Simulation summary

At the HSE06 ΔSCF on r2SCAN+rVV10 geometries level, a C atom (in CHF2; bonded to H and 2 F, and to C of the surface) of reacted CF2 (turned into CHF2 (with H from the slab, on C)) on α-cristobalite SiO2(101) with 2.4 OSiMe3 and 2.4 OH per nm² (coverage 0.61 per nm²) (remark: not checked against measurements; one of several forms of this termination; other products may be lower) shows a core-level C 1s binding-energy shift (relative to C bonded to 2 F in gaseous CF2) of -3.51 eV.